DFT results

According to PET-OMat-S+D3(BJ) (machine-learned potential), rhombohedral Zn5S3Se2 [No. 160] (+4.5% shear strain between [0001] and [1-100]) has a total energy per atom referenced to zero strain of 3.335 meV atom⁻¹ and a shearing stress of 1.146 GPa.

According to GGA-PBEsol, Mg2C [Fm-3m] has a Poisson's ratio (Hill) of 0.162, a longitudinal acoustic velocity (polycrystalline average) of 9.021 km s⁻¹, a speed of sound (shear waves, polycrystal) of 5.732 km s⁻¹ and a θ_D from elastic constants of 792.5 K.